{"formula": "Ru-containing symmetric tilt CSL boundary Σ13 (320)[001] in fcc-Cu", "case": "sitting substitutionally on Cu positions, solute excess counted as 4.34 solute atoms per nm²", "xc": "DFT (LDA)", "remark": "the functionals differ on the solute's moment", "magnetic moment of the Ru solute [μB]": 0.00}